DFT results

Within r2SCAN, RuAl(310) surface (#221) (bulk cleaved between atomic layers separated by 0.94 Å, 16.0 Å slab with Ru and Al in each outermost layer, after relaxation in the 1×1 in-plane cell) (remark: r2SCAN probably overstates the clean faces' magnetism) is found to have a work function Φ of 4.1 eV. the reaction Ru(EtCp)* → Ru* + (EtCp)* on Ru(10-15) was studied in r2SCAN+rVV10//rev-vdW-DF2 (remark: this method puts whole depositions too far uphill), where its ΔE_r (each adsorbed species calculated separately) equals 0.49 eV. Within rev-vdW-DF2, the band of the symmetric C-H stretch of CH2 bonded to two C (mixed with the symmetric C-H stretch of CH2 bonded to C and Si; one mode per cell) at the reacting site after the step Si-H* + Si(nPr)Cl3 → Si-Si(nPr)Cl2* + HCl on Si(100)-(2×1):H with one H bonded to each Si of every dimer (in-plane cell area of 1.2 nm²) (remark: the product may have lower forms) is found to have a harmonic normal-mode frequency of 2905 cm-1. Within r2SCAN+rVV10//rev-vdW-DF2, dissociation of adsorbed SiF₃N(CH₃)₂ into SiF₂N(CH₃)₂* and F* on Si-terminated Mo₃Si(110) (remark: the same calculation in rev-vdW-DF2 missed its lab check; the barrier may be too low, as DFT didn't follow the whole path; DFT didn't follow the whole path) is found to have an activation barrier relative to the adsorbed reactant of 0.52 eV and a saddle-point energy with respect to the gaseous reactant of -0.17 eV. A Ga atom (bonded to 4 O; 3.49 Å from the defect) at an O vacancy holding one H (charge +1; as H on metal; the missing O was bonded to 2 In, 1 Ga and 1 Zn; nearest metals Ga at 2.0 Å, In at 2.0 Å, In at 2.5 Å, Zn at 2.8 Å and Zn at 3.5 Å) in amorphous InGaZnO4 of low density (4.75 g/cm³) was studied in r2SCAN (remark: not checked against measurements; a learned potential made the glass; without the cell's charged background, about 0.2 eV higher per unit of positive charge; with the core hole its sign may differ), where its initial-state Ga 1s core-level binding energy shift relative to the Ga average in the defect-free film equals 0.22 eV and its defect-induced initial-state shift in the Ga 1s binding energy of the same atom equals 0.01 eV. Cl on the Si site at the (011) twin boundary in MnP-type NiSi (Γ = 1/0.66 atoms/nm²) was studied in r2SCAN (remark: not checked against measurements), where its segregation energy at the most stable site, relative to a substitutional site in bulk NiSi (negative = favorable segregation) equals -0.37 eV. Within rev-vdW-DF2//r2SCAN+rVV10, the ligand transfer Cl* + H(Me2amd) → Me2amd* + HCl (Me2amd = N,N'-dimethylacetamidinate), which hands Me2amd to a top Zn atom (originally bonded to 4 Cl) on delta-ZnCl₂ (100) (surface area of 1.82 nm² per cell) (remark: not checked against measurements; other bonds change too; the product has a lower form) is found to have a ΔE_r from isolated reactants to desorbed products of 1.49 eV. An In atom (bonded to 6 O; 3.59 Å from the defect) at an O vacancy (charge +2; the missing O was bonded to 1 In, 1 Ga and 1 Zn; nearest metals Zn at 2.0 Å, Ga at 2.5 Å, In at 2.5 Å, Zn at 3.2 Å and Ga at 3.6 Å) in amorphous multicomponent oxide with In, Ga and Zn cations in a mole ratio of 4:2:3 was studied in HSE06 on r2SCAN geometries (remark: such values missed their lab check, which had only other elements; a learned potential made the glass), where its QCC C_Q for In-115 equals -215 MHz. Within r2SCAN+rVV10//rev-vdW-DF2, the dissociation step *Mo(C₆H₆)(CO)₃ → *Mo(CO)₃ + *C₆H₆ on O/Mo(110) with 11.4 O atoms per nm² already on the surface (in-plane cell area 1.75 nm²) (remark: the same calculation in rev-vdW-DF2 missed its lab check on clean surfaces' barriers; the layer has a lower arrangement that the search missed; the surface itself rearranges; the layer rearranges into a higher form than its reference, and a lower one may exist; only an estimate, as no saddle converged; the clean surface's cell may differ in width; the clean surface's value is doubtful) is found to have a coverage-induced shift of the transition-state energy from its clean-surface value, both relative to the gas phase of 4.98 eV. Within ωB97M-V//r2SCAN+rVV10, the reaction O-H* + Hf(NEtMe)4 → O-Hf(NEtMe)3* + HNEtMe (Hf(NEtMe)4 = tetrakis(ethylmethylamido)hafnium) at a full inhibitor layer of butanethiol (bound by BuSH + OH* → C4H9S* + H2O; 3.3 per nm²) on amorphous HfO₂ with 6.7 OH/nm² (A = 1.19 nm² per cell) (remark: not checked against measurements; a surface atom is drawn up, over an unknown barrier; one patch of a glass that a learned potential made) is found to have a reaction energy from the separated reactants to the adsorbed products of -0.65 eV. Within PBEsol, NiAl (#221) (under uniaxial tension along [111], all other stress components relaxed) (remark: past the first instability in r2SCAN) is found to have a tensile Cauchy stress σ at a strain of 15% of 22.0 GPa, a tensile Cauchy stress σ at a strain of 17.5% of 22.7 GPa, a tensile Cauchy stress σ at a strain of 20% of 23.2 GPa, a tensile Cauchy stress σ at a strain of 22.5% of 23.4 GPa, a tensile Cauchy stress σ at a strain of 25% of 23.4 GPa and a tensile Cauchy stress σ at a strain of 27.5% of 23.3 GPa. Within r2SCAN, an O atom (bonded to 3 In; 2.72 Å from the defect) at an O vacancy holding one H (charge +1; as H on metal; the missing O was bonded to 4 In; nearest metals In at 2.1 Å, In at 2.2 Å, In at 2.8 Å, Zn at 3.2 Å and In at 3.2 Å) in amorphous In-Zn oxide (In:Zn = 1:1) (remark: such values missed their lab check; a learned potential made the glass; includes a lasting rearrangement of the glass) is found to have a C_Q (e²qQ/h) of ¹⁷O of 4.77 MHz and a η (EFG) of 0.55. A Ga atom (bonded to 5 O; 1.96 Å from the defect) at an O vacancy (charge +2; the missing O was bonded to 3 Ga; nearest metals Ga at 2.0 Å, Ga at 2.1 Å, Ga at 2.2 Å, Zn at 2.7 Å and Zn at 3.1 Å) in amorphous multicomponent oxide with In, Ga and Zn cations in a mole ratio of 1:2:1 was studied in LAK on r2SCAN geometries (remark: such values missed their lab check; a learned potential made the glass), where its ⁷¹Ga C_Q equals 20.1 MHz. Within r2SCAN + defect scattering theory, a substitutional Mn dopant in Ta (#229) (remark: it's magnetic in only some functionals) is found to have a dρ_0/dc (c → 0) of 2.44 μΩ cm per at.%. Within HSE06 on r2SCAN geometries, an O atom (bonded to 2 Ga and 1 Zn; 3.84 Å from the defect) at interstitial H (charge -1; as H on metal; nearest metals Zn at 1.6 Å, Zn at 1.8 Å, Zn at 2.8 Å, Zn at 3.2 Å and Ga at 3.3 Å) in gallium zinc oxide (amorphous, 1 Ga per 2 Zn) (remark: such values missed their lab check; a learned potential made the glass; usually not the lowest form at this charge; includes a lasting rearrangement of the glass) is found to have a C_Q (e²qQ/h) of ¹⁷O of 6.37 MHz. A Zn atom (bonded to 3 O; to 4 O without the defect; 2.26 Å from the defect) at an O vacancy holding one H (charge +1; as H on metal; the missing O was bonded to 1 Ga and 2 Zn; nearest metals Ga at 1.9 Å, Zn at 2.0 Å, Zn at 2.3 Å, In at 3.0 Å and Ga at 3.4 Å) in amorphous multicomponent oxide with In, Ga and Zn cations in a mole ratio of 5:1:3 was studied in r2SCAN (remark: not checked against measurements; a learned potential made the glass; without the cell's charged background, about 0.2 eV higher per unit of positive charge; with the core hole its sign may differ), where its initial-state Zn 1s core-level binding energy shift relative to the Zn average in the defect-free film equals 1.26 eV and its defect-induced initial-state shift in the Zn 1s binding energy of the same atom equals 1.03 eV. Within RPBE, V_O near the a-Al₂O₃/a-InGa₃Zn₂O₈ interface (5.1 Å into the amorphous Al2O3 from interface 2, total charge 0, reaction: the O vacancy + H2 → 2 H on its cations) (remark: one path at one site in one model; the reactants have a lower arrangement; not checked against measurements) is found to have a ΔE‡ (forward) of 0.81 eV and a reaction energy of -0.56 eV. A Ga atom (neighbours O at 1.83, 1.84, 1.85 and 1.87 Å; nearest metal Ga at 3.04 Å; 4.5 Å from the defect) at an O vacancy (charge +1; the missing O was bonded to 2 In and 1 Ga; nearest metals In at 1.6 Å, In at 2.3 Å, Ga at 2.8 Å, Zn at 3.3 Å and Ga at 3.4 Å) in amorphous multicomponent oxide with In, Ga and Zn cations in a mole ratio of 1:3:2 was studied in HSE06 on r2SCAN geometries (remark: a learned potential made the glass; this form is never the stable one in HSE06), where its N_s↑ − N_s↓ in the atom's PAW sphere equals 0.003 electrons, its p-electron spin moment of the atom within its PAW sphere equals 0.003 electrons and its net spin of d character in the atom's projector augmented-wave sphere equals 0.001 electrons. Rh on Zr's site in monoclinic ZrO2 (P21/c) (net spin 1 μB at charge -4 and 0 μB at charge -5, in a metastable form at charge -5) was studied in r2SCAN (remark: one charge is never the lowest (negative U); it has rearranged away from the named sites; one vibration describes it poorly; one charge would lose its carrier to a band; such barriers missed their lab check, and real ones can be far lower), where its classical thermal barrier for electron capture from the 1D configuration-coordinate model, starting charge state -4 equals 0.59 eV. Within RPBE//rev-vdW-DF2, the reaction Rh(hfac)(CO)2(g) + 8/7 (CH3)3CNH2(g) → Rh(s) + 45/14 C2H2(g) + 8/7 HCN(g) + 4 CO(g) + 6 HF(g) (hfac: hexafluoroacetylacetonate) (remark: this method missed its lab check, putting depositions too far uphill) is found to have an E_elec(products) − E_elec(reactants) of 9.77 eV, a thermodynamic driving force as ΔG of reaction at 200 °C, each gas at 1 bar of -0.26 eV, a thermodynamic driving force as ΔG of reaction at 300 °C, each gas at 1 bar of -2.13 eV and a thermodynamic driving force as ΔG of reaction at 400 °C, each gas at 1 bar of -4.01 eV. Within ωB97X-D3(BJ), the transition state for the gas-phase ligand-exchange reaction NbF₅ + BCl₃ → NbClF₄ + BCl₂F (singlet PES) is found to have a distance between the Nb and F atoms of the bond being broken of 1.94 Å, a MBO(Nb–F) for the breaking bond of 0.65, a distance between the B and Cl atoms of the bond being broken of 1.84 Å, a MBO(B–Cl) for the breaking bond of 0.97, a bond-forming Nb···Cl distance of 2.70 Å and a Mayer bond order between the bond-forming Nb and Cl atoms of 0.43. Within rev-vdW-DF2, the band of the umbrella of CH3 bonded to C (2 modes per cell) at the reacting site after the step O-H* + Hf(MeCp)2Me(OMe) → O-Hf(MeCp)2(OMe)* + CH4 on α-cristobalite SiO2(101) with 4.9 single silanols per nm² (1.6 nm² cell) (remark: such values missed their lab check in r2SCAN+rVV10; the product may have lower forms) is found to have an intensity-weighted mean harmonic frequency of 1369 cm-1. A surface Ti atom (bonded to 8 Si, and to P of the adsorbate; level with the adsorbate-free surface's top heavy atom) beside intact adsorbed PH3 on pristine C54 TiSi₂(001) (surface coverage 0.64 nm⁻²) was studied in RPBE ΔSCF on r2SCAN+rVV10 geometries (remark: its lab check passed, but had no case like this; the thin slab distorts; the surface is metastable, as it has a lower form; its calibration, in a metal, may not carry over; at best metastable, as a reacted form is lower), where its BE(Ti 2p3/2) relative to the Fermi edge with single-line experimental calibration equals 453.72 eV. Within B3LYP-D4/C-PCM with 12 explicit outer waters, [TaCl₆]⁻ dissolved in water (S = 0 state in an octahedral environment) is found to have a ⟨d(Ta–Cl)⟩ of 2.386 Å, a number of solute–H···OH₂ hydrogen bonds to the outer waters of 0.00 and a n_HB accepted from outer-shell waters of 3.